Formula	Space group	Case	Functional	Result	measured
orthorhombic HfZrMoTiO8	P222, #16	-0.8% uniaxial strain along [010]	PBEsol+DMFT	highest long-lived on-site d-electron moment in the paramagnetic (PM) phase 1.779 μ_B; instantaneous d-shell moment (maximum over sites) 2.135 μ_B	-
trigonal Sn3Br4I2	P-3m1, #164	+2% biaxial strain in the (0001) plane	ωB97X	computed lowest direct band-gap energy E_dir 6.544 eV	-
tetragonal Pt2NiAl3	P4/mmm, #123	-	r2SCAN	E_form -0.89 eV atom⁻¹	-
SrPbCl6	R-3m	-	DD-PBE0	computed lowest direct band-gap energy E_dir 3.276 eV	-
rhombohedral SnSb2Te4	R-3m, #166	-	HSEsol	computed lowest direct band-gap energy E_dir 0.458 eV	-
tetragonal CuZrP2	P4/nmm, #129	at 6 GPa	PBEsol	density of states within about 0.2 eV of the Fermi energy 0.324 states/eV per atom	-
beta-tungsten carbide	-	-	PET-MAD-S 1.6 (machine-learned potential)	B_0 337 GPa	WC (P-6m2): bulk modulus = 421 GPa
BaPtSi3	I4mm	-1.5% biaxial strain in the (001) plane	revTPSS	cell volume per atom 18.8 A^3/atom	-